First-principles data

r²SCAN+rVV10 gives the reaction Si-N + HBr → Si-Br + H-N of one molecule with one Si-N bond in amorphous Si₄₀O₄₀N₁₈C₁₀H₁₄ cell representing SiOCN with 11 at.% H (reactant complex, 1.73 Å bond chosen as representative, attacked site SiO_3N_1, leaving N bound to 3 Si at 115° and 122° to the reacting bond) (remark: the glass is a bond-switching model) a Bader charge of the attacked Si of 3.21 e, a Bader charge of the leaving N of -2.33 e, a Bader charge of the molecule's Br of -0.24 e and a Bader charge of the transferred H of 0.25 e.